Computed values

Q: What does hybrid DFT (HSE06) give for a (100)-oriented surface of Al1 Ti2 [Pnma] (10.2 Å thick film) (remark: doubtful: it includes the strain energy of another functional's geometry)?
A: The γ_surf is 2.20 J/m2.

Q: What does mBEEF give for the (010) surface of Sc2Se3 [P21/m] (5.7 Å film) (remark: doubtful: it includes the strain energy of another functional's geometry)?
A: The γ_surf is 0.75 J/m2.

Q: What does DFT-PBEsol give for a (100)-oriented surface of Al2 Hf1 Ti2 [P4/mbm] (11.1 Å thick film)?
A: The γ_surf is 2.14 J/m2.

Task: estimate the DFT (LDA) result for the (100) surface of LaGaAl3 [I4mm] (4.3 Å film) (remark: doubtful: it includes the strain energy of another functional's geometry).
Answer: γ_surf 1.19 J/m2

Task: estimate the DFT (LDA) result for a (001)-oriented surface of As1 Ba1 F1 [Cmcm] (6.5 Å thick film) (remark: doubtful: it includes the strain energy of another functional's geometry).
Answer: γ_surf 0.65 J/m2

Q: What does SevenNet-0+D3(BJ) (machine-learned potential) give for a (010)-oriented surface of Mg6 S5 Se1 [C2/m] (16.6 Å thick film)?
A: The γ_surf is 1.31 J/m2.

Q: What does DFT (r2SCAN) give for the (110) surface of MgHfIr2 [Fm-3m] (4.5 Å film)?
A: The γ_surf is 2.06 J/m2.

Task: estimate the DFT (LDA) result for a (100)-oriented surface of Sn1 V2 [I4/mmm] (4.8 Å thick film) (remark: doubtful: it includes the strain energy of another functional's geometry).
Answer: γ_surf 2.27 J/m2

Task: estimate the DFT-PBEsol result for a (110)-oriented surface of Cd1 Mg1 S1 Se1 [Pmn21] (10.8 Å thick film).
Answer: γ_surf 0.42 J/m2

Q: What does HISS give for a (010)-oriented surface of As2 Ni3 Sb2 [P21/c] (12.7 Å thick film) (remark: doubtful: it includes the strain energy of another functional's geometry)?
A: The γ_surf is 0.85 J/m2.

Task: estimate the DFT-PBEsol result for the (100) surface of BaAlSiF [P4/nmm] (4.2 Å film).
Answer: γ_surf 0.79 J/m2

Q: What does PET-OMAD-S (machine-learned potential) give for a (11-20)-oriented surface of Bi1 Hf1 Sb1 Zr1 [P-3m1] (8.2 Å thick film)?
A: The γ_surf is 1.08 J/m2.

Q: What does r2SCAN+D3(BJ) give for a (100)-oriented surface of C1 S3 Y4 [I4/mmm] (13.4 Å thick film)?
A: The γ_surf is 0.92 J/m2.

Task: estimate the DFT (r2SCAN) result for a (110)-oriented surface of Hf1 Pd4 Zn5 [P4/mmm] (6.5 Å thick film).
Answer: γ_surf 1.40 J/m2

Q: What does HSE03 give for the (101) surface of Hf4ZnGa [P4/mcc] (4.0 Å film) (remark: doubtful: it includes the strain energy of another functional's geometry)?
A: The γ_surf is 1.82 J/m2.

Task: estimate the DFT-PBEsol result for a (010)-oriented surface of Cd1 Cu2 Ge1 S3 Te1 [Cm] (4.0 Å thick film).
Answer: γ_surf 0.48 J/m2